Computed values

amorphous In-Zn oxide (In:Zn = 1:3), O atom (bonded to 1 In and 3 Zn at 1.95 to 2.13 Å), defect-free, quenched sample 6; LAK on r2SCAN geometries (remark: such values missed their lab check; a learned potential made the glass); nuclear quadrupole coupling constant C_Q of ¹⁷O: -1.70 MHz
BAs (F-43m) at 3.12% Cd occupancy of the B site (1.1×10²¹ Cd atoms per cm³), neutral dopants in a periodic supercell, lattice constants fixed at the undoped r2SCAN values, -43m site symmetry; r2SCAN (remark: not checked against measurements); interatomic distance from Cd averaged over its first nearest neighbors (1NN): 2.385 Å; Cd displacement from the substitutional site: 0.00 Å; avg. NN bond length of the replaced host atom (undoped): 2.072 Å